crystal	space group	system	functional	remark	result
Al	Fm-3m	interstitial B paired with interstitial O, separated by 3.22 Å, 1 host atom adjacent to both, 6 Al around B, 4 Al around O, 108-site supercell	r²SCAN	-	change in relaxation volume upon pair formation -0.2 Å^3; greatest distance moved by a host atom 0.26 Å; QTAIM atomic charge q(B) -3.62 e; minimum B-Al distance 2.10 Å; QTAIM atomic charge q(O) -1.86 e; minimum O-Al distance 1.85 Å
gas-phase dissociative electron attachment e⁻ + 2-C5F8 → CF3CCCF2CF2⁻ (rearranged) + F	-	parent molecule: octafluoro-2-pentyne	ωB97M-V//ωB97X-D3(BJ)	not checked against measurements	thermochemical threshold at 0 K 2.48 eV
the aqueous cleavage of the Si-O bond of Si(OH)3-OB(OH)3⁻ (a cluster model of borosilicate glass) by F⁻	-	3 further explicit waters, etchant at 1 mol/L, an alternative to the lowest path found, associative path	ωB97M-V/SMD//B3LYP-D4	this method missed its lab check; continuum solvation is poor at so high a charge	largest free energy barrier at 25 °C measured from the reactants or any preceding minimum 84.5 kJ mol⁻¹
OH-terminated amorphous SiO2 (4.1 OH nm⁻²)	-	tricarbonyl(1,3-cyclohexadiene)ruthenium adsorbed on a full inhibitor layer of acetic acid (bound by AcOH + OH* → C2H3O2* + H2O; 3.4 per nm²), less one molecule per cell,, cell footprint 1.45 nm², gas pressure set to 10 Pa	transition-state theory on ωB97M-V//r2SCAN+rVV10	not checked against measurements; one patch of a glass that a learned potential made; the slab has a lower form; with estimated vibrations	log10 of the equilibrium fractional coverage by the intact molecule at 250 °C, ignoring reactions -7.7
polar orthorhombic (Pca21) HfO2 with Er on 6.25% of the cation sites and compensating vacancies on 1.56% of the O sites	-	(001) film at +2% biaxial strain, one quasi-random Hf30Er2O63 cell, single domain, axis 1 the long one and 3 along the polarization as counted from fluorite	GGA-PBEsol	not checked against measurements	effective piezoelectric coefficient d33,f of a clamped film along the film normal -5.52 pm/V
Heusler Pd2HfAl	Fm-3m	r2SCAN-optimized geometry	r2SCAN with spin–orbit coupling	the lattice has imaginary phonons at 295 K in one or more functionals	ρ₀λ product (constant mean free path approximation) 11.6 ×10⁻¹⁶ Ω m²
the fcc Al(111) / Al-terminated θ-CuAl2(110) junction	-	listed from the bottom up, matched at 3:1 surface cells, strained by up to 1%, close-packed rows parallel	GGA-PBEsol	the same calculation in r2SCAN missed its lab check; an idealized interface	interfacial work of adhesion, CuAl2 overlayer on Al 1.96 J/m^2
H2 adsorbed on Ru(10-15)	-	-	RPBE//rev-vdW-DF2	the same calculation in rev-vdW-DF2 missed its lab check on binding energies	harmonic-oscillator adsorption free energy at 10 Pa, 200 °C 0.49 eV; harmonic-oscillator adsorption free energy at 10 Pa, 300 °C 0.68 eV; harmonic-oscillator adsorption free energy at 10 Pa, 400 °C 0.86 eV